Computed values

r2SCAN+rVV10 run on MgTaSbO₆ [P4₂nm] finished: volume per atom = 11.3 A^3/atom
r²SCAN run on WB₆ [R-3c] finished: volume per atom = 7.9 A^3/atom
r2SCAN+rVV10 run on Rh₂WO₇ [P2₁] finished: volume per atom = 10.8 A^3/atom
r2SCAN+rVV10 run on BaAl2O(BO3)2 [R32] finished: volume per atom = 14.8 A^3/atom
r²SCAN run on Hf3Si5 [Fdd2] finished: volume per atom = 16.3 A^3/atom
r²SCAN run on Hf₃Fe₂Rh₃Sn₃ [Imm2] finished: volume per atom = 17.5 A^3/atom
r²SCAN run on Y₂Zn₂TaN₅ [Cm] finished: volume per atom = 13.1 A^3/atom
r²SCAN run on Cu2HfO3 [P-62m] finished: volume per atom = 13.4 A^3/atom
r²SCAN run on Cs₄ScMg₃Mn₄Bi₈ [P4₂/mmc] finished: volume per atom = 35.5 A^3/atom
r²SCAN run on Cu₃MoO₃ [Amm2] finished: volume per atom = 13.0 A^3/atom
GGA-PBEsol run on Ti₂Zn₃Si [Fmmm] finished: volume per atom = 14.6 A^3/atom
r2SCAN+U run on CaLaMnNbO6 [P21] finished: volume per atom = 12.8 A^3/atom
r2SCAN+rVV10 run on ScTi3Sb4 [P-3m1] finished: volume per atom = 22.7 A^3/atom
r2SCAN+U run on Fe2VO4 [Imma] finished: volume per atom = 10.8 A^3/atom
r²SCAN run on Ba₆AuScAl₂Ta₂O₁₈ [Immm] finished: volume per atom = 13.1 A^3/atom
r²SCAN run on FeIn₂Si [Cmcm] finished: volume per atom = 20.7 A^3/atom
HSE06 run on Li₆MgV₃O₃H₆F₂₃ [R3] finished: volume per atom = 25.3 A^3/atom
r²SCAN run on MoFeC [Fdd2] finished: volume per atom = 11.4 A^3/atom
r²SCAN run on Pd₃AgGe [Pbcm] finished: volume per atom = 16.0 A^3/atom
r2SCAN+U+rVV10 run on CoSnNbO₆ [P4₂nm] finished: volume per atom = 10.8 A^3/atom
r2SCAN+U run on ScCrF₅ [C2/c] finished: volume per atom = 14.8 A^3/atom
r²SCAN run on Ca₃CuNi₂N₃ [Cccm] finished: volume per atom = 14.8 A^3/atom
r²SCAN run on Cr₂MnGe [Fm-3m], non-spin-polarized finished: volume per atom = 11.7 A^3/atom
r2SCAN+rVV10 run on Cu₃Si₂Bi₃ [P2₁/c] finished: volume per atom = 21.1 A^3/atom